formula & space group & observed & functional & remark & net magnetization [μB per atom] \\
\hline
CuCd2GaS4 & I-4 & - & DFT-HSE06 & - & 0.0 \\
hexagonal ZrCu2Zn3 & P6/mmm & - & r2SCAN+rVV10 & - & 0.0 \\
rhombohedral TlLaS2 & R-3m & - & DFT-r2SCAN & - & 0.0 \\
SnMoO4 & I41md & - & HSEsol & - & 0.3 \\
cubic Ta2WRu & Fm-3m & - & DFT-r2SCAN & - & 0.0 \\
CaBr4 & P-1 & - & DFT-r2SCAN & - & 0.0 \\
hcp Co & - & saturation moment per atom 1.72 μB (extrapolated to 0 K) & DFT-r2SCAN & - & 1.8 \\
orthorhombic Pr3RuGe2 & Pnma & - & DFT-PBEsol & 4f moments left out & 0.0 \\
orthorhombic TiSCl & Pmmn & - & r2SCAN+D4 & - & 0.0 \\
hexagonal MnAl3 & P6_3/mmc & - & r2SCAN+rVV10 & - & 0.6 \\
tetragonal NaMg4Ag5 & P4/mmm & - & DFT-r2SCAN & - & 0.0 \\
WC-type HfS & - & - & r2SCAN+rVV10 & - & 0.0 \\
BaZnSb2 & Pnma & - & DFT-r2SCAN & - & 0.0 \\
monoclinic Sc3SiSe2 & C2/c & - & r2SCAN+rVV10 & - & 0.0 \\
trigonal Li2Ti4O9 & P-3c1 & - & r2SCAN+rVV10 & - & 0.0 \\
tetragonal Na2Sr4N & I4_1/amd & - & DFT-r2SCAN & - & 0.0 \\